At the DFT-LDA level, titania-II (space group Pbcn) shows a calculated minimum direct band gap of 2.704 eV. In the lab, TiO2 (anatase, I41/amd) shows a smallest direct gap of 3.5 eV. According to HSE06@PBE, the (0001) surface of akimotoite (magnesium metasilicate) (9.1 Å thick film) has a calculated minimum direct band gap of 5.690 eV. In the lab, bulk MgSiO3 (enstatite, Pbca) shows a band gap of 8.8 eV (300 K, normal-incidence specular reflectance). At the DFT-LDA level, the (100) surface of PbGeSSe (space group Pmn21) (8.0 Å thick film) shows a calculated minimum direct band gap of 0.815 eV. According to HSE06 hybrid DFT, the (010) surface of Ge5SSeTe3 (space group Cm) (8.2 Å film) has a calculated minimum direct band gap of 1.377 eV.